crystal; space group; system; functional; volume [Å³/atom]
GeNiPtSi; Pmn21; +1.6% biaxial strain in the (100) plane; DFT (LDA); 14.0